Calculated properties

Task: estimate the DD-PBE0 on HSE06 geometries result for the Al–Al complex (AlSi–AlSi) in 4H-silicon carbide (4H, charge state 0, total spin 1, on two cubic (k) Si sites, close to Cs symmetry) (remark: such values missed their lab check; the ground state is unsure; probably depends on the cell's size; not corrected for spin contamination; values under 150 MHz may be the supercell's).
Answer: zero-field splitting D (spin-spin part only) 1330 MHz and size of the zero-field splitting E (spin-spin part only) 92 MHz

Task: estimate the PBEsol on HSE06 geometries result for Zn on B's site in zinc-blende BN (charge +1, spin 1, about C3v symmetry) (remark: such values missed their lab check; not corrected for spin contamination).
Answer: zero-field splitting D (spin-spin part only) 1658 MHz and size of the zero-field splitting E (spin-spin part only) 0.00 MHz